First-principles data

* Cd2Hg2SeS2Te in Pm: r²SCAN+D3(BJ) (remark: doubtful: it includes the strain energy of another functional's geometry) excess enthalpy over a mechanical mixture of Pm Cd2Hg2Se3Te and Pm Cd2Hg2S3Te -0.291 meV atom⁻¹